Simulation summary

BaSi7P10 in P1, +1.6% biaxial strain in the (001) plane, other dimensions held | LMBJ | calculated band gap: 1.3 eV
Ir2CoGe4 in C2/m, no. 12 | DFT-r2SCAN | formation energy: -0.2 eV/atom